DFT results

| formula | symmetry | system | functional | remark | result |
|---|---|---|---|---|---|
| yttrium gallium aluminum nitride (YGaAlN3) | No. 8 | uniaxial strain ∥ [100]: +1.5% | MACE-MPA-0 (machine-learned potential) | - | V/N 13.1 Å^3/atom |
| MgZnSiO4 | C2/m | -3% uniaxial strain along [010] | GLLB-SC | doubtful | harmonic mean of the directional hole effective masses 1.697 m₀ |
| ordered Hf0.5Zr0.5O2 | No. 115 | - | PET-OMat-S+D3(BJ) (machine-learned potential) | - | V/N 11.2 Å^3/atom |
| cadmium mercury zinc selenide (CdHgZnSe3) | No. 44 | uniaxial strain ∥ [100]: -2.25% | DFT-PBE | - | V/N 27.9 Å^3/atom |
| zinc-blende GaN | No. 216 | (001) in-plane biaxial strain of +2.4%, no out-of-plane cell relaxation | Stillinger-Weber (force field) | - | total energy per atom referenced to zero strain 18.77 meV atom⁻¹; average in-plane stress (tensile positive) 10.48 GPa |
| AlNbCo6 | P4/mmm | - | DFT (LDA) | - | V/N 10.8 Å^3/atom |
| calcium vanadium oxide (CaV2O6) | No. 12 | at 6 gigapascals | DFT-PBE | - | lowest Γ-point phonon frequency excluding acoustic modes (imaginary reported as negative) 149.8 1/cm; orientationally averaged electronic relative permittivity ε_r,∞ 5.367; direction-averaged n(0) 2.317 |
| Ge4SSeTe2 | - | 2D sheet, in-plane strain: +1.6%, biaxial | HSE06@PBE | - | computed direct band gap 1.252 eV |
| Rh2O3(II)-type In2O3 | - | shear strain of +4.5% between the [010] and [100] directions | DFT-PBE | doubtful | harmonic mean of the directional hole effective masses 2.388 m₀ |
| LaMn2Ag3 | P6/mmm | - | DFT-r2SCAN | - | magnetization M 1.30 Bohr magnetons per atom |
| chromium cobalt germanide (Cr6Co16Ge7) | No. 225 | - | DFT-PBE | - | maximum atom-resolved spin moment 2.680 μB |
| NbAg intermetallic | No. 123 | - | PET-OMAD-S (machine-learned potential) | - | V/N 16.8 Å^3/atom |
| ordered In0.2Ga0.8P | No. 160 | - | DFT-PBEsol | - | V/N 21.1 Å^3/atom |
| rhombohedral Sb | No. 166 | uniaxial strain ∥ [0001]: +1.2% | SCAN | - | total energy per atom referenced to zero strain 0.564 meV atom⁻¹; uniaxial stress (+ tensile, − compressive) 0.578 GPa |
| tetragonal perovskite RbTaO3 | - | - | GW (G0W0@PBE) | - | computed energy band gap 3.34 eV |
| gold gallium tin antimonide (Au2GaSn2Sb) | No. 115 | - | MACE-MPA-0 (machine-learned potential) | - | V/N 25.0 Å^3/atom |
| ZrSiO4 | No. 65 | - | DFT-PBEsol | - | computed direct band gap 1.391 eV |
| tin molybdenum sulfide (SnMoS4) | No. 187 | +1% biaxial strain parallel to (0001) | DFT-r2SCAN | doubtful: the gap is so narrow that the bands may be crossed or inverted | computed energy band gap 0.06 eV |
| SnSb2Te4 | - | 2D sheet | DFT-PBEsol | - | ionization potential 4.88 eV |
| Na3Ag2 intermetallic | No. 123 | at 4 gigapascals | DFT (LDA) | - | computed energy band gap 0.00 eV |
| ScGeSbTe4 | No. 67 | - | SevenNet-0 (machine-learned potential) | - | V/N 30.9 Å^3/atom |
| CoAg | P-6m2 | -3.6% uniaxial strain along [1-100] | SevenNet-0 (machine-learned potential) | - | V/N 14.4 Å^3/atom |
| HfSSe | No. 156 | uniaxial strain ∥ [11-20]: +2% | DFT (LDA) | - | lowest Γ-point phonon frequency excluding acoustic modes (imaginary reported as negative) 108.3 1/cm |
| magnesium cadmium beryllium sulfide (MgCd2BeS4) | No. 156 | - | DFT-r2SCAN | - | ΔE_f -1.01 eV atom⁻¹ |